Calculated properties

With HSE06, we obtain for interstitial P in ScAl7N8 (Cm) (an ordered alloy) (remark: the guest may have taken a host atom's site; this charge state isn't settled) a P–N nearest-neighbour bond length for charge +5 of 1.66 Å and a P–Al nearest-neighbour bond length for charge -3 of 2.20 Å.
Calculations on the thermal decomposition of gaseous Mo(C₆H₆)₂ to solid molybdenum and 2 C₆H₆(g) with optB88-vdW//rev-vdW-DF2 (remark: this method missed its lab check, putting depositions too far uphill) yield a ΔE_elec of reaction of -1.60 eV, a Gibbs reaction energy at 200 °C, all gases at 1 bar each of -2.37 eV, a Gibbs reaction energy at 300 °C, all gases at 1 bar each of -2.53 eV and a Gibbs reaction energy at 400 °C, all gases at 1 bar each of -2.69 eV.
Calculations on H at an interstitial site in amorphous Ga-Zn oxide (Ga:Zn = 1:5 at. ratio) (average over sites) with HISS (remark: a learned potential made the glass; not checked against measurements; some of its traps are shallow in r2SCAN, and may ionise in a larger cell) yield a (+1/-1) charge transition level below the CBM of -0.15 eV and an Ec − E(+1/-1), both charge states taken after any downhill hop of -0.14 eV.
Calculations on the point defect Pb_{Zr} in ZrO₂ (zirconia) (Pca2₁, orthorhombic) with DD-RSH-CAM (remark: spin-orbit coupling matters here, and is left out) yield a (0/-2) charge transition level above the VBM of 3.59 eV and a (0/-2) charge transition level below the CBM of 2.88 eV.